Calculated properties

Compound  Symmetry  Case  Method  Remark  Result
monoclinic BaBiNO₅  Cm  holes in the valence band  HSE06 + spin-orbit coupling  -  thermoelectric power at 600 K and a carrier density of 1e+18 cm⁻³ 696 uV/K; thermoelectric power at 600 K and a carrier density of 1e+19 cm⁻³ 498 uV/K; thermoelectric power at 600 K and a carrier density of 1e+20 cm⁻³ 302 uV/K; thermoelectric power at 600 K and a carrier density of 1e+21 cm⁻³ 121 uV/K
trigonal Ag₂BaSe₂  P3̄m1  electron carriers  r2SCAN + spin-orbit coupling  -  thermoelectric power at 600 K and a carrier density of 1e+18 cm⁻³ -351 uV/K; thermoelectric power at 600 K and a carrier density of 1e+19 cm⁻³ -169 uV/K; thermoelectric power at 600 K and a carrier density of 1e+20 cm⁻³ -55 uV/K
Ba2CaWO6  C2/m  electrons  HSE06 + spin-orbit coupling  -  thermoelectric power at 600 K and a carrier density of 1e+18 cm⁻³ -689 uV/K; thermoelectric power at 600 K and a carrier density of 1e+19 cm⁻³ -491 uV/K; thermoelectric power at 600 K and a carrier density of 1e+20 cm⁻³ -296 uV/K; thermoelectric power at 600 K and a carrier density of 1e+21 cm⁻³ -126 uV/K
Ba3W2O9  R-3c  holes  HSE06 + spin-orbit coupling  -  thermoelectric power at 600 K and a carrier density of 1e+18 cm⁻³ 742 uV/K; thermoelectric power at 600 K and a carrier density of 1e+19 cm⁻³ 544 uV/K; thermoelectric power at 600 K and a carrier density of 1e+20 cm⁻³ 346 uV/K; thermoelectric power at 600 K and a carrier density of 1e+21 cm⁻³ 150 uV/K
Li2MgBr4  Cmmm  holes  HSE06 + spin-orbit coupling  -  thermoelectric power at 600 K and a carrier density of 1e+18 cm⁻³ 741 uV/K; thermoelectric power at 600 K and a carrier density of 1e+19 cm⁻³ 542 uV/K; thermoelectric power at 600 K and a carrier density of 1e+20 cm⁻³ 346 uV/K; thermoelectric power at 600 K and a carrier density of 1e+21 cm⁻³ 161 uV/K
cubic CaTiO3  Pm-3m  electrons  r2SCAN + spin-orbit coupling  -  thermoelectric power at 600 K and a carrier density of 1e+18 cm⁻³ -695 uV/K; thermoelectric power at 600 K and a carrier density of 1e+19 cm⁻³ -497 uV/K; thermoelectric power at 600 K and a carrier density of 1e+20 cm⁻³ -303 uV/K; thermoelectric power at 600 K and a carrier density of 1e+21 cm⁻³ -131 uV/K
tetragonal AgGaGeSe₄  I4̄  holes in the valence band  HSE06 + spin-orbit coupling  -  thermoelectric power at 600 K and a carrier density of 1e+18 cm⁻³ 708 uV/K; thermoelectric power at 600 K and a carrier density of 1e+19 cm⁻³ 512 uV/K; thermoelectric power at 600 K and a carrier density of 1e+20 cm⁻³ 325 uV/K; thermoelectric power at 600 K and a carrier density of 1e+21 cm⁻³ 159 uV/K
monoclinic Sb₂Ta  C2/m  electron carriers  r2SCAN + spin-orbit coupling  The undoped crystal's own electrons and holes change the coefficient by 10 μV/K or more up to 10²⁰ per cm³ at 300 K, up to 10²⁰ at 600 K and up to 10²¹ at 900 K, and the second set's often at heavier doping and lower temperature too. Those values hang on the overlap, and on giving electrons and holes the same relaxation time. HSE06 gives these bands no gap  thermoelectric power at 600 K and a carrier density of 1e+18 cm⁻³ -23 uV/K; thermoelectric power at 600 K and a carrier density of 1e+19 cm⁻³ -23 uV/K; thermoelectric power at 600 K and a carrier density of 1e+20 cm⁻³ -31 uV/K; thermoelectric power at 600 K and a carrier density of 1e+21 cm⁻³ -45 uV/K